{"compound": "CsAgUTe3(010) slab", "space_group": "#63", "system": "outermost layer a half-occupied layer of Cs, subsurface 2 Te, from the bulk band edges", "method": "r2SCAN+rVV10", "IP [eV]": 2.80}
{"compound": "Sr2Ti2As2OF2(101) slab", "space_group": "#139", "system": "outermost layer TiO, subsurface Sr, from the bulk band edges", "method": "DFT (r2SCAN)", "IP [eV]": 2.30}